Computed values

| Compound | Space group | Case | Theory | Remark | WF [eV] |
|---|---|---|---|---|---|
| (001)-oriented CrHf2N3 surface | Immm, No. 71 | 9.2 Å thick film | PBEsol | - | 3.52 |
| Al2Sr3Ge2 | - | (010) slab, thickness of about 7 Å, with substitution of the outermost Al by Sn | PBEsol | - | 3.34 |
| Nb4InB2P | P-6m2 | (11-20) surface, 6.5 Å film | SG4 | - | 3.72 |
| (110)-oriented Al3Zn surface | P4/mmm, No. 123 | 10.0 Å thick film | r2SCAN | - | 4.43 |
| (0001)-oriented Rh3Ru4 surface | P6_3/m, No. 176 | 6.4 Å thick film | r2SCAN | - | 5.14 |
| (100)-oriented Mo6Ti surface | Fmmm, No. 69 | 6.3 Å thick film | LDA | - | 4.21 |
| (11-20)-oriented InAu4Sc2Mg surface | R-3m, No. 166 | 9.4 Å thick film | SOGGA | - | 3.99 |
| (101)-oriented SnAlMg4 surface | P4/mmm, No. 123 | 7.7 Å thick film | vdW-DF-C09 | doubtful | 3.30 |
| (0001)-oriented Cu3Si surface | P6_3/mmc, No. 194 | 6.1 Å thick film | HSEsol | doubtful | 5.00 |
| CoRh | - | (110) slab, ~9 Å thick ({100} of the parent cubic lattice), outermost Co replaced by Ni | HSE06 | doubtful | 4.48 |
| (001)-oriented Mo2V surface | C2/m, No. 12 | 4.4 Å thick film | r2SCAN | - | 4.54 |
| ordered AuBr0.5I0.5 | - | substitutional Zn impurity at the Au site (ZnAu) in a sheet, doped with 25% zinc | HSE06 | doubtful | 4.85 |
| (110)-oriented ZnCuAuRh surface | F-43m, No. 216 | 4.3 Å thick film | HSE12s | - | 4.71 |
| (11-20)-oriented Rh4Zr3Mg surface | R-3m, No. 166 | 11.4 Å thick film | PBEsol | - | 4.14 |
| (110)-oriented Zn2AuZr surface | F-43m, No. 216 | 9.1 Å thick film | HSE06 | - | 4.38 |
| VTi2HfSe8 | - | substitutional Cl impurity at the Se site (Cl_Se) (next to 1 Hf and 2 Ti) in a sheet, 1-in-16 replacement | N12 | - | 5.18 |
| (100)-oriented Sn2Zn2La3 surface | Immm, No. 71 | 8.9 Å thick film | PBEsol | - | 3.34 |
| (010)-oriented Sn3Au3Ca surface | P2_1/m, No. 11 | 7.0 Å thick film | r²SCAN+SOC | - | 4.17 |
| ScSb5Se6Te3 | - | substitutional P impurity at the Te site (PTe) (site 3 of 3) in a sheet, 1-in-9 replacement | r2SCAN | doubtful | 5.07 |
| Ag5Se4 | I4/m | (001) surface, 8.6 Å film | r2SCAN | - | 5.46 |
| (101)-oriented Ag4Pd5Mg surface | P4/mmm, No. 123 | 12.3 Å thick film | PBEsol | doubtful | 4.57 |
| PtNi2 | - | (010) film, about 11 Å thick, with Fe for the outermost Ni | r2SCAN | - | 5.09 |
| (010)-oriented GaNi4Ta surface | C2/m, No. 12 | 11.7 Å thick film | r²SCAN+rVV10 | - | 4.75 |
| AlPt2Mn | - | (110) slab, slab thickness of about 12 Å | LDA | not the ground state | 4.79 |